{"compound": "AgSn₂InTe₄ (silver tin indium telluride)", "space_group": "P2/m", "system": "(100) plane strained biaxially by +3%, remaining dimensions unchanged", "method": "rMS-RPBEl", "density of states within about 0.2 eV of the Fermi level [states/eV per atom]": 0.415}
{"compound": "In2Ga2AsSb3", "space_group": "R-3m", "system": "on the lattice of In2Ga2PSb3", "method": "r2SCAN+D3(BJ)-ATM", "remark": "doubtful", "density of states within about 0.2 eV of the Fermi level [states/eV per atom]": 0.493}
{"compound": "Cs₂TcF₆ (cesium technetium fluoride)", "space_group": "P-3m1", "system": "+0.75% shear, axes [1-100] and [0001]", "method": "r2SCAN-L", "remark": "doubtful: the average over energy may be far from the value at the Fermi level itself, and can even change the other way", "density of states within about 0.2 eV of the Fermi level [states/eV per atom]": 1.829}
{"compound": "Ta3W", "space_group": "Immm", "method": "WC", "density of states within about 0.2 eV of the Fermi level [states/eV per atom]": 0.941, "mean Fermi velocity [10⁵ m/s]": 5.007}
{"compound": "Rh₃Ni₂Cu intermetallic", "space_group": "P3m1", "method": "DFT-LDA", "density of states within about 0.2 eV of the Fermi level [states/eV per atom]": 1.624, "spin polarisation near the Fermi level [%]": -10.11, "largest spin moment on one atom [μB]": 0.606}
{"compound": "CaCuCl₆ (calcium copper chloride)", "space_group": "R-3", "method": "GAM", "remark": "doubtful: the average over energy may be far from the value at the Fermi level itself, and can even change the other way", "density of states within about 0.2 eV of the Fermi level [states/eV per atom]": 0.987}
{"compound": "Pd₂Ge (palladium germanide)", "space_group": "P6₃/mmc", "system": "same cell size and shape as Pd₂Sn", "method": "r2SCAN-L", "density of states within about 0.2 eV of the Fermi level [states/eV per atom]": 0.659}
{"compound": "V₂WSi₆ (vanadium tungsten silicide)", "space_group": "C222", "system": "uniaxial [001] strain of +2%, laterally clamped", "method": "GGA-PBEsol", "density of states within about 0.2 eV of the Fermi level [states/eV per atom]": 0.517, "energy relative to the unstrained cell [meV/atom]": 7.076, "uniaxial stress, positive in tension [GPa]": 8.405}
{"compound": "Co₇Ge (cobalt germanide)", "space_group": "Fm-3m", "method": "HSE06 hybrid DFT", "density of states within about 0.2 eV of the Fermi level [states/eV per atom]": 0.282, "spin polarisation near the Fermi level [%]": 1.05, "largest spin moment on one atom [μB]": 1.785}
{"compound": "CaO₆RuSb₂", "space_group": "R3", "method": "OFR2", "density of states within about 0.2 eV of the Fermi level [states/eV per atom]": 0.396, "spin polarisation near the Fermi level [%]": -98.81, "largest spin moment on one atom [μB]": 1.308}
{"compound": "VCr₂CoRh₄ intermetallic", "space_group": "I4/mmm", "system": "under 1.5 GPa pressure", "method": "SOGGA11", "density of states within about 0.2 eV of the Fermi level [states/eV per atom]": 1.183, "spin polarisation near the Fermi level [%]": 28.78, "largest spin moment on one atom [μB]": 0.968}
{"compound": "C₅MoSi₄", "space_group": "R3m", "system": "(0001) plane strained biaxially by +1%, remaining dimensions unchanged", "method": "GGA-PBEsol", "density of states within about 0.2 eV of the Fermi level [states/eV per atom]": 0.134, "energy relative to the unstrained cell [meV/atom]": 3.754, "mean in-plane stress, positive in tension [GPa]": 5.571}
{"compound": "1T-CNb₂S₂", "system": "+0.75% shear, axes [1-100] and [0001]", "method": "optB88-vdW", "density of states within about 0.2 eV of the Fermi level [states/eV per atom]": 0.306}
{"compound": "RePd₆Au₂ intermetallic", "space_group": "C2/m", "system": "ε_biax = -0.5% in the (010) plane", "method": "r2SCAN meta-GGA", "density of states within about 0.2 eV of the Fermi level [states/eV per atom]": 1.074, "energy relative to the unstrained cell [meV/atom]": 0.431, "mean in-plane stress, positive in tension [GPa]": -0.961}
{"compound": "Ta₃W₂Mo₄ intermetallic", "space_group": "P-3m1", "method": "optB88-vdW", "remark": "doubtful", "density of states within about 0.2 eV of the Fermi level [states/eV per atom]": 0.519}
{"compound": "Co2NiGa", "space_group": "P4/mmm", "method": "r2SCAN+SOC", "density of states within about 0.2 eV of the Fermi level [states/eV per atom]": 0.733, "largest spin moment on one atom [μB]": 1.717, "largest orbital moment on one atom, in size [μB]": 0.069}
{"compound": "NiAuAgIn intermetallic", "space_group": "F-43m", "method": "r2SCAN meta-GGA", "density of states within about 0.2 eV of the Fermi level [states/eV per atom]": 0.415, "mean Fermi velocity [10⁵ m/s]": 8.829}
{"compound": "Np", "space_group": "P4/nmm", "system": "(001) plane strained biaxially by +3%, remaining dimensions unchanged", "method": "v2-sregTM", "density of states within about 0.2 eV of the Fermi level [states/eV per atom]": 2.512}
{"compound": "NiSi (nickel silicide)", "space_group": "C2/m", "method": "r2SCAN meta-GGA", "density of states within about 0.2 eV of the Fermi level [states/eV per atom]": 0.302}
{"compound": "MoPd₅ intermetallic", "space_group": "P-62m", "method": "HISS", "density of states within about 0.2 eV of the Fermi level [states/eV per atom]": 0.526}
{"compound": "TaZn7", "space_group": "Fm-3m", "system": "-1.5% uniaxial strain along [111]", "method": "HSEsol", "density of states within about 0.2 eV of the Fermi level [states/eV per atom]": 0.178}
{"compound": "Ti₂Zr₂O (titanium zirconium oxide)", "space_group": "P4/mmm", "method": "r2SCAN meta-GGA", "density of states within about 0.2 eV of the Fermi level [states/eV per atom]": 0.998, "shear modulus (Hill average) [GPa]": 73.26, "Young's modulus (Hill average) [GPa]": 187.8, "elastic constant C11 [GPa]": 240.1, "elastic constant C12 [GPa]": 84.11, "elastic constant C13 [GPa]": 106.3}
{"compound": "Ni", "space_group": "Fm-3m", "system": "+1.5% biaxial strain in the (110) plane", "method": "LDA (VWN)", "density of states within about 0.2 eV of the Fermi level [states/eV per atom]": 1.754, "mean Fermi velocity [10⁵ m/s]": 2.720, "spin polarisation near the Fermi level [%]": -79.71, "largest spin moment on one atom [μB]": 0.618, "experiment": "unstrained Ni (fcc, Fm-3m): ordered moment 0.6 μB (for Ni, 0 K, neutron diffraction)"}
{"compound": "Ti₄W₅ intermetallic", "space_group": "I4/mmm", "system": "uniaxial [100] strain of +3.6%, laterally clamped", "method": "HSE06 hybrid DFT", "density of states within about 0.2 eV of the Fermi level [states/eV per atom]": 0.822, "energy relative to the unstrained cell [meV/atom]": 17.43, "uniaxial stress, positive in tension [GPa]": 9.837}